At the r2SCAN level, HfNbSb (space group Pmmn) shows a total DOS at the Fermi energy calculated with SOC of 0.34 per eV per atom.
At the HSE06 level, Ca3H7Re (space group P63/mmc) shows a computed minimum direct band gap of 2.36 eV, a computed SOC-corrected band gap of 2.18 eV and a computed smallest direct gap including spin–orbit coupling (SOC) of 2.22 eV.
According to r2SCAN+rVV10, C18H10FeN4 (space group P-1) has an average net Bader charge per Fe atom of 0.85 e, an average net Bader charge per C atom of 0.16 e, an average net Bader charge per N atom of -1.23 e and an average net Bader charge per H atom of 0.11 e.
At the r2SCAN+U level, La2Co2O7 (space group I-4) shows an enthalpy of formation of -2.13 eV/atom.
At the r2SCAN shifted to the HSE06 gap level, Ir3O8Sr2 (space group C2/m) shows a computed blueshift of the absorption onset from the bandgap of 0.09 eV, a direct absorption edge (α = 10 μm⁻¹) of 1.53 eV, an α_direct at λ = 589 nm of 43 per μm and a maximum theoretical PV efficiency for a 0.5-micrometer-thick absorber (direct absorption only) of 29.3 %.
At the r2SCAN+rVV10 shifted to the HSE06 gap level, C4H4BrKN2O3 (space group P21/c) shows a direct absorption edge (α = 1 μm⁻¹) of 4.53 eV, a computed blueshift of the absorption onset from the bandgap of 0.04 eV, a direct absorption edge (α = 10 μm⁻¹) of 5.05 eV, an α_direct at λ = 589 nm of 0.00 per μm and a maximum theoretical PV efficiency for a 0.5-micrometer-thick absorber (direct absorption only) of 0.0 %.
According to r2SCAN, Fe2TbZn20 (space group Fd-3m) has a net magnetisation without the 4f contribution of 2.35 μB per formula unit, a magnetisation excluding the 4f contribution of 0.081 T and a degree of spin polarisation at the Fermi energy in per cent (4f moments omitted) of -12.
According to r2SCAN+U, BaCo3(CO3)4 (space group R3) has an average Bader volume of Ba of 21.6 Å^3, an average Bader volume of Co of 9.5 Å^3, an average Bader volume of C of 3.1 Å^3 and an average Bader volume of O of 13.2 Å^3.
At the r2SCAN level, Rh2ScZr2 (space group Cmcm) shows a bare plasma frequency ωpl of 3.82 eV, a vF,rms of 4.26 ×10⁵ m/s, an interconnect figure of merit ρλ of 15.8 ×10⁻¹⁶ Ω m², a lowest plasma frequency ωp of 1.73 eV, a maximum plasma frequency of 5.12 eV and a resistivity scaling figure of merit ρλ for the best axis of 8.76 ×10⁻¹⁶ Ω m².
According to r2SCAN, RbLiGa2H8 (space group R-3) has an electron effective mass of 0.65 m₀.
At the r2SCAN level, Ni2ScZn10 (space group Cmcm) shows a density of states at the Fermi energy of 0.40 per eV per atom.
According to r2SCAN, Ga3Pd12Ta (space group P4/mmm) has a reflectance (λ = 450 nm) of 58 %, a reflectance (λ = 550 nm) of 65 %, a reflectance (λ = 633 nm) of 65 % and a reflectance (λ = 650 nm) of 64 %.